Crystal, Symmetry, System, Functional, Remark, Result
r-boron nitride, -, "Bᵢ×, 64-atom host supercell", r2SCAN+rVV10, -, total spin moment per cell 1 Bohr magnetons; largest single-site spin moment (m_max) 0.183 Bohr magnetons
Rb2PdF2Cl2, Cmmm, "S substituting for Cl, 1 in 8", r2SCAN+D3(BJ)-ATM, -, total spin moment per cell 1 Bohr magnetons; largest single-site spin moment (m_max) 0.459 Bohr magnetons
X1-lanthanum oxyorthosilicate, -, "B_Si, 1 out of 4", DFT (PBEsol), -, total spin moment per cell 1 Bohr magnetons; largest single-site spin moment (m_max) 0.392 Bohr magnetons
stannite ZnCu₂SiTe₄, #121, "As_Zn, 1 out of 4", hybrid DFT (HSE06), doubtful, total spin moment per cell 0.498 Bohr magnetons; largest single-site spin moment (m_max) 0.096 Bohr magnetons
VSe2, -, "I substituting for Se in a sheet, 12.5% I", optB86b-vdW+U, -, total spin moment per cell 5 Bohr magnetons; largest single-site spin moment (m_max) 1.593 Bohr magnetons
monoclinic GaIn₃Sc₂N₆, #12, "V_In× (site 2 of 2), 36-atom host supercell", DFT (PBEsol), doubtful, total spin moment per cell 0.418 Bohr magnetons; largest single-site spin moment (m_max) 0.053 Bohr magnetons
monoclinic AlGa₃In₃Sb₇, #8, "Hᵢ×, 42-atom host supercell", DFT (LDA), doubtful, total spin moment per cell 0.314 Bohr magnetons; largest single-site spin moment (m_max) 0.114 Bohr magnetons
Cd3Hg2Se5, R3m, "Cu substituting for Cd (site 3 of 3), 8.33% Cu", OFR2, "doubtful: the moment doesn't fit the electron count, so bands are partly filled on this k-mesh", total spin moment per cell 0.521 Bohr magnetons; largest single-site spin moment (m_max) 0.135 Bohr magnetons
monoclinic BaI₂O₆, #15, "N_O (site 3 of 3), 1 out of 24", DFT (PBEsol), -, total spin moment per cell 1 Bohr magnetons; largest single-site spin moment (m_max) 0.603 Bohr magnetons
rhombohedral Tl₃AsSe₃ (thallium arsenic selenide), #160, "As_Se×, 28-atom host supercell", DFT (LDA), "doubtful: the moment doesn't fit the electron count, so bands are partly filled on this k-mesh", total spin moment per cell 0.683 Bohr magnetons; largest single-site spin moment (m_max) 0.122 Bohr magnetons
hexagonal RbBrCl₂, #194, "Te_Br, 1 out of 8", PBEsol+SOC, -, total spin moment per cell 1.007 Bohr magnetons; largest single-site spin moment (m_max) 0.429 Bohr magnetons; largest single-atom μ_orb (magnitude) 0.401 Bohr magnetons
lithium niobite (LiNbO₂), -, "Pt_Nb, 1 out of 8", optB88-vdW, doubtful, total spin moment per cell 0.000 Bohr magnetons; largest single-site spin moment (m_max) 0.000 Bohr magnetons
monoclinic NbNaS₆, #9, "Cl_S (site 1 of 6), 1 out of 24", r2SCAN+D3(BJ)-ATM, -, total spin moment per cell 1 Bohr magnetons; largest single-site spin moment (m_max) 0.568 Bohr magnetons
monoclinic HgNaCsTe₂, #12, "V_Na×, 30-atom host supercell", r2SCAN+D4, -, total spin moment per cell 1 Bohr magnetons; largest single-site spin moment (m_max) 0.131 Bohr magnetons
rhombohedral SrRaS₂, #166, "P_S, 1 out of 14", MVS, -, total spin moment per cell 0.994 Bohr magnetons; largest single-site spin moment (m_max) 0.330 Bohr magnetons
orthorhombic BaO₈Cl₂, #70, "F_O (2-fold site), 1 out of 32", r2SCAN-L, -, total spin moment per cell 1 Bohr magnetons; largest single-site spin moment (m_max) 0.292 Bohr magnetons
monoclinic lanthanum tantalate, -, "Pb_Ta, doped with 25% lead", DFT (PBEsol), -, total spin moment per cell 0.963 Bohr magnetons; largest single-site spin moment (m_max) 0.137 Bohr magnetons
monoclinic ZnBa₂O₃, #15, "Co_Zn, 1 out of 4", WC, -, total spin moment per cell 3 Bohr magnetons; largest single-site spin moment (m_max) 2.371 Bohr magnetons
tetragonal ZnSc₆GeN₈, #111, "Zn_Sc× (site 3 of 3), 32-atom host supercell", DFT (PBEsol), "doubtful: the k-mesh, or the interpolation on it, may be too coarse", total spin moment per cell 0.333 Bohr magnetons; largest single-site spin moment (m_max) 0.026 Bohr magnetons
cubic Ba₂FeNbO₆ (BFN), #225, "Cl_O, 1 out of 24", CAM-B3LYP, not the ground state, total spin moment per cell 19 Bohr magnetons; largest single-site spin moment (m_max) 4.110 Bohr magnetons
trigonal ordered Mg₀.₂₅Zn₀.₇₅Se₀.₇₅Te₀.₂₅, #156, "Bi_Te, 1 out of 4", GAM, "doubtful: the moment doesn't fit the electron count, so bands are partly filled on this k-mesh", total spin moment per cell 0.559 Bohr magnetons; largest single-site spin moment (m_max) 0.155 Bohr magnetons
W2MoSe2Te4, P-6m2, "neutral W-on-Te antisite (site 2 of 2), 36-atom cell", hybrid DFT (HSE06), doubtful, total spin moment per cell 0.500 Bohr magnetons; largest single-site spin moment (m_max) 0.173 Bohr magnetons
Sc6GaN7, I4/mmm, "C substituting for N (site 1 of 4), 14.3% C", DFT (r2SCAN), doubtful, total spin moment per cell 0.109 Bohr magnetons; largest single-site spin moment (m_max) 0.078 Bohr magnetons
orthorhombic NiCo₂Rb₂S₄, #69, "Fe_Ni, 1 out of 4", DFT (PBEsol), -, total spin moment per cell 10 Bohr magnetons; largest single-site spin moment (m_max) 2.050 Bohr magnetons